{"compound": "non-crystalline sp² BN", "system": "one Ar atom, at one cell's bottleneck, in a ring of 6 B and 6 N atoms, centred 1.79 Å from the nearest atom of the undisturbed glass, closest contact Ar to B 2.42 Å, at the transition state", "method": "r²SCAN+rVV10", "remark": "the glass is a bond-switching model", "highest harmonic frequency from the guest-only partial Hessian [cm^-1]": 390, "2nd highest harmonic normal-mode frequency of the gas species with the glass network fixed [cm^-1]": 290}
{"compound": "aqueous conversion of [Ga(C2H3O2)(H2O)5]²⁺ (octahedral, singlet, ligand bound by 1 carboxyl O) to [Ga(C2H3O2)(H2O)4]²⁺ (octahedral, singlet, ligand bound by 2 carboxyl O)", "system": "balanced by liquid water; ligand, in any protonation state: acetate", "method": "r²SCAN-D4/SMD//B3LYP-D4 with no outer waters", "remark": "not checked against measurements", "standard Gibbs energy change (ΔG°, 25 °C) [kJ/mol]": 18.6}
{"compound": "Si(100)-(2×1), with one Cl on each dimer atom", "system": "etch step (*Si)2(*SiCl)SiCl + H2O(g) → (*Si)2(*SiCl)Si(OH) + HCl(g) (H2O replacing Cl), 1.18 nm² cell", "method": "r²SCAN+rVV10", "out-of-plane dipole change per cell at the transition state (relative to the surface before reaction, positive outwards) [e Å]": 0.28, "Hirshfeld charge of the reacting Si in the TS [e]": 0.14, "Hirshfeld charge of the reacting Cl in the TS [e]": -0.21, "Hirshfeld charge of the reacting O in the TS [e]": -0.14, "Hirshfeld charge of the reacting H in the TS [e]": 0.14, "dipole moment change Δμz per cell (z pointing out of the surface, after minus before the step, any volatile product removed) [e Å]": 0.13}
{"compound": "H-containing amorphous SiBCN (8 at.% H, simulated as Si28B24N54C8H10)", "system": "reaction B-N + HF → B-F + H-N of one molecule with one B-N bond, mean over 3 typical bonds", "method": "rev-vdW-DF2 on r²SCAN+rVV10 geometries", "remark": "the same calculation in r2SCAN+rVV10 missed its lab check on reaction energies; the glass is a bond-switching model; this glass's gap and easiest reactions may be those of defects; many such bonds gave no path; at some sites the attacked bond doesn't fully break", "reaction energy relative to the gas-phase molecule and the pristine glass (negative = exothermic) [eV]": -0.58}
{"compound": "surface decomposition of OSiO* to SiO* + O* on the Si termination of TaSi2(10-12)", "method": "RPBE//rev-vdW-DF2", "remark": "not checked against measurements; the surface itself rearranges", "energy change of the surface reaction, each species adsorbed on its own [eV]": -0.27}
{"compound": "Pt", "space_group": "Fm-3m", "system": "substitutional Mo on the Pt site at the (111) intrinsic stacking fault", "method": "PBEsol on r²SCAN geometries", "remark": "not checked against measurements", "E_seg at the site nearest the fault plane, negative for binding [eV]": -0.068}
{"compound": "t-Hf0.5Zr0.5O2:Y (P42/nmc) with 12.5% Y on the cation sublattice and 3.12% charge-compensating V_O on the O sublattice", "system": "clamped to the polar phase's (111) plane at -2% biaxial strain, in its own lowest orientation, one quasi-random Hf14Zr14Y4O62 cell", "method": "DFT (PBEsol)", "remark": "not checked against measurements", "average high-frequency dielectric constant ε∞": 5.21}
{"compound": "(110) face of bare tantalum", "system": "ordered monolayer of the thiol C4H10S (R-SH → RS* + ½ H2, R = butyl), 4.35 molecules per nm², 1 per cell", "method": "optB88-vdW on rev-vdW-DF2 geometries", "remark": "this kind of calculation missed its lab check; such changes were mostly too negative; noisy by about 0.05 eV", "work function shift relative to the uncoated surface [eV]": -2.39}